{"compound": "TaRhNi4", "space_group": "No. 216", "method": "SevenNet-0 (machine-learned potential)", "K0 [GPa]": 226}